Simulation summary

Calculations on tetragonal VW2Si6(110) in I4/mmm, tetragonal (4.5 Å film) with r2SCAN yield a γ_surf of 2.28 J m-2.
With PBEsol, we obtain for tetragonal Ba2As(100) in I4/mmm, tetragonal (9.8 Å film) a vacuum work function of 2.07 eV.
Calculations on rhombohedral Y4SeS2(11-20) in R-3m, rhombohedral (3.8 Å film) with r2SCAN yield a calculated band gap of 0.00 eV.
Calculations on the (110) surface of Y3Ag8 in C2/m (7.6 Å film) with HISS yield a calculated band gap of 0.00 eV.
Calculations on hexagonal Ca3Sn in P6_3/mmc, hexagonal with PET-MAD-S 1.6 (machine-learned potential) yield a Voigt–Reuss–Hill shear modulus of 20.57 GPa, a Hill-averaged Young's modulus of 50.25 GPa, an elastic stiffness constant C11 of 52.13 GPa, an elastic stiffness constant C12 of 16.66 GPa, an elastic stiffness constant C13 of 16.36 GPa and an elastic stiffness constant C33 of 69.39 GPa.
Calculations on an Al_{Co} center in tetragonal Fe6CoGe in P4/mmm, tetragonal (1 in 4) with PBEsol+DMFT yield a largest long-lived d-shell local moment in the paramagnetic state of 2.349 μ_B and a largest instantaneous d-shell moment m_inst of 2.618 μ_B.
With MGGAC, we obtain for Re substituting for Mn in B2 MnPd in Pm-3m (1 in 16) (remark: doubtful) a net spin magnetic moment per cell of 1.157 μ_B.
Calculations on orthorhombic Ti5NbAl6(001) in Immm, orthorhombic (17.8 Å film) with HSE06 yield a vacuum work function of 4.05 eV.